low-density amorphous InGaZnO4 (5.24 g/cm³), O atom (bonded to 2 In, 1 Ga and 1 Zn at 1.92 to 2.18 Å), no defects, quench #7 by LAK on r2SCAN geometries (remark: such values missed their lab check; a learned potential made the glass) -> ¹⁷O quadrupole coupling C_Q (eQV_zz/h) 2.52 MHz
amorphous In-Zn-O with In:Zn = 1:5, O atom (bonded to 1 In and 3 Zn at 1.94 to 2.13 Å), no defects, quench #2 by r2SCAN with semicore states (remark: such values missed their lab check; a learned potential made the glass) -> ¹⁷O quadrupole coupling C_Q (eQV_zz/h) -1.23 MHz
amorphous In-Ga-Zn oxide (In:Ga:Zn = 5:1:6), O atom (bonded to 3 In and 1 Ga; 3.36 Å from the defect) at interstitial H (charge +1; as a hydroxyl; nearest metals Zn at 2.4 Å, Zn at 2.4 Å, In at 2.5 Å, Zn at 2.8 Å and In at 2.9 Å) by DFT-r2SCAN (remark: such values missed their lab check; a learned potential made the glass) -> ¹⁷O quadrupole coupling C_Q (eQV_zz/h) 2.20 MHz, quadrupolar asymmetry parameter ηQ 0.81
a-In–Ga–Zn–O with cation ratio In:Ga:Zn = 1:2:1, O atom (bonded to 2 Ga and 1 Zn; 3.53 Å from the defect) at an O vacancy holding one H (charge -1; as H on metal; the missing O was bonded to 1 In, 1 Ga and 1 Zn; nearest metals Ga at 1.7 Å, In at 2.1 Å, Zn at 2.5 Å, Ga at 2.9 Å and Ga at 3.1 Å) by DFT-r2SCAN (remark: such values missed their lab check; a learned potential made the glass; it may ionize in a larger cell; metals trap two of the electrons, and in HSE06 such forms are almost never as stable as charge +1) -> ¹⁷O quadrupole coupling C_Q (eQV_zz/h) 5.08 MHz, quadrupolar asymmetry parameter ηQ 0.70
In2O3 in the amorphous phase, O atom (bonded to 3 In; 3.03 Å from the defect) at an O vacancy holding one H (charge +1; as H on metal; the missing O was bonded to 3 In; nearest metals In at 1.9 Å, In at 2.0 Å, In at 2.9 Å, In at 3.6 Å and In at 3.7 Å) by DFT-r2SCAN (remark: such values missed their lab check; a learned potential made the glass) -> ¹⁷O quadrupole coupling C_Q (eQV_zz/h) 4.80 MHz, quadrupolar asymmetry parameter ηQ 0.56
amorphous In-Zn-O with In:Zn = 1:2, O atom (bonded to 2 In and 2 Zn at 1.99 to 2.24 Å), no defects, quench #1 by DFT-r2SCAN (remark: such values missed their lab check; a learned potential made the glass) -> ¹⁷O quadrupole coupling C_Q (eQV_zz/h) -2.84 MHz, quadrupolar asymmetry parameter ηQ 0.82
a-In–Ga–Zn–O with cation ratio In:Ga:Zn = 3:1:2, O atom (bonded to 1 In, 1 Ga and 1 Zn; 2.75 Å from the defect) at an O vacancy holding one H (charge +1; as H on metal; the missing O was bonded to 2 In and 1 Ga; nearest metals Ga at 1.8 Å, In at 2.2 Å, In at 2.4 Å, Ga at 3.4 Å and Zn at 3.5 Å) by DFT-r2SCAN (remark: such values missed their lab check; a learned potential made the glass) -> ¹⁷O quadrupole coupling C_Q (eQV_zz/h) 5.15 MHz, quadrupolar asymmetry parameter ηQ 0.17
a-In–Ga–Zn–O with cation ratio In:Ga:Zn = 10:1:1, O atom (bonded to 4 In; 3.11 Å from the defect) at an O vacancy holding two H (charge 0; as two H on metals; the missing O was bonded to 4 In; nearest metals In at 2.1 Å, In at 2.2 Å, In at 2.3 Å, In at 2.3 Å and In at 3.4 Å) by HSE06 on r2SCAN geometries (remark: such values missed their lab check; a learned potential made the glass) -> ¹⁷O quadrupole coupling C_Q (eQV_zz/h) 1.88 MHz
a-In–Ga–Zn–O with cation ratio In:Ga:Zn = 2:2:1, O atom (bonded to 1 In and 2 Ga at 1.85 to 2.11 Å), no defects, quench #4 by r2SCAN with semicore states (remark: such values missed their lab check; a learned potential made the glass) -> ¹⁷O quadrupole coupling C_Q (eQV_zz/h) 3.30 MHz
a-In–Ga–Zn–O with cation ratio In:Ga:Zn = 1:3:2, O atom (bonded to 1 In, 2 Ga and 1 Zn at 1.96 to 2.19 Å), no defects, quench #5 by HSE06 on r2SCAN geometries (remark: such values missed their lab check; a learned potential made the glass) -> ¹⁷O quadrupole coupling C_Q (eQV_zz/h) -1.63 MHz
a-In–Ga–Zn–O with cation ratio In:Ga:Zn = 2:1:1, O atom (bonded to 1 In, 1 Ga and 1 Zn at 1.87 to 2.10 Å), no defects, quench #4 by LAK on r2SCAN geometries (remark: such values missed their lab check; a learned potential made the glass) -> ¹⁷O quadrupole coupling C_Q (eQV_zz/h) 3.37 MHz
Ga2O3 in the amorphous phase, O atom (bonded to 3 Ga at 1.84 to 1.97 Å), no defects, quench #4 by HSE06 on r2SCAN geometries (remark: such values missed their lab check; a learned potential made the glass) -> ¹⁷O quadrupole coupling C_Q (eQV_zz/h) 4.89 MHz
amorphous In-Zn-O with In:Zn = 1:3, O atom (bonded to 3 In and 1 Zn; 3.58 Å from the defect) at an O vacancy holding two H (charge 0; as two H on metals; the missing O was bonded to 1 In and 3 Zn; nearest metals Zn at 2.1 Å, Zn at 2.1 Å, Zn at 2.3 Å, In at 2.3 Å and Zn at 3.2 Å) by HSE06 on r2SCAN geometries (remark: such values missed their lab check; a learned potential made the glass) -> ¹⁷O quadrupole coupling C_Q (eQV_zz/h) 3.44 MHz
a-In–Ga–Zn–O with cation ratio In:Ga:Zn = 3:1:1, O atom (bonded to 2 In, 1 Ga and 1 Zn; 3.15 Å from the defect) at interstitial H (charge +1; as a hydroxyl; nearest metals In at 2.4 Å, In at 2.8 Å, Zn at 2.8 Å, In at 2.8 Å and In at 2.9 Å) by DFT-r2SCAN (remark: such values missed their lab check; a learned potential made the glass) -> ¹⁷O quadrupole coupling C_Q (eQV_zz/h) 2.62 MHz, quadrupolar asymmetry parameter ηQ 0.86
amorphous In-Ga oxide (In:Ga = 1:2), O atom (bonded to 3 Ga at 1.81 to 1.93 Å), defect-free, quenched sample 2 by DFT-r2SCAN (remark: such values missed their lab check; a learned potential made the glass) -> ¹⁷O quadrupole coupling C_Q (eQV_zz/h) 5.19 MHz, quadrupolar asymmetry parameter ηQ 0.28
amorphous In-Ga-O with In:Ga = 1:1, O atom (bonded to 2 In and 1 Ga; 3.51 Å from the defect) at interstitial H (charge +1; as a hydroxyl; nearest metals In at 2.7 Å, In at 2.7 Å, Ga at 2.8 Å, In at 2.8 Å and In at 2.9 Å) by HSE06 on r2SCAN geometries (remark: such values missed their lab check; a learned potential made the glass; includes a lasting rearrangement of the glass) -> ¹⁷O quadrupole coupling C_Q (eQV_zz/h) 5.64 MHz
a-In–Ga–Zn–O with cation ratio In:Ga:Zn = 1:1:4, O atom (bonded to 1 In and 3 Zn at 2.01 to 2.12 Å), no defects, quench #2 by DFT-r2SCAN (remark: such values missed their lab check; a learned potential made the glass) -> ¹⁷O quadrupole coupling C_Q (eQV_zz/h) 2.87 MHz, quadrupolar asymmetry parameter ηQ 0.47
a-In–Ga–Zn–O with cation ratio In:Ga:Zn = 1:1:2, O atom (bonded to 1 In and 3 Zn; 3.17 Å from the defect) at interstitial H (charge -1; as H on metal; nearest metals Zn at 1.7 Å, In at 1.9 Å, Zn at 2.7 Å, Ga at 2.9 Å and Zn at 3.4 Å) by HSE06 on r2SCAN geometries (remark: such values missed their lab check; a learned potential made the glass; usually not the lowest form at this charge; includes a lasting rearrangement of the glass) -> ¹⁷O quadrupole coupling C_Q (eQV_zz/h) 4.23 MHz
a-In–Ga–Zn–O with cation ratio In:Ga:Zn = 5:1:3, O atom (bonded to 3 In; to 3 In and 1 Zn without the defect; 1.94 Å from the defect) at an O vacancy (charge +2; the missing O was bonded to 3 In and 1 Zn; nearest metals Zn at 2.1 Å, In at 2.5 Å, In at 2.8 Å, In at 2.9 Å and Zn at 3.2 Å) by DFT-r2SCAN (remark: such values missed their lab check; a learned potential made the glass; includes a lasting rearrangement of the glass) -> ¹⁷O quadrupole coupling C_Q (eQV_zz/h) 5.60 MHz, quadrupolar asymmetry parameter ηQ 0.12
a-In–Ga–Zn–O with cation ratio In:Ga:Zn = 4:2:3, O atom (bonded to 2 In and 2 Zn; 3.34 Å from the defect) at an O vacancy holding one H (charge -1; as H on metal; the missing O was bonded to 2 In and 2 Ga; nearest metals In at 1.5 Å, Zn at 1.7 Å, In at 2.3 Å, Ga at 2.8 Å and Ga at 3.7 Å) by HSE06 on r2SCAN geometries (remark: such values missed their lab check; a learned potential made the glass; metals trap two of the electrons, and in HSE06 such forms are almost never as stable as charge +1) -> ¹⁷O quadrupole coupling C_Q (eQV_zz/h) -1.77 MHz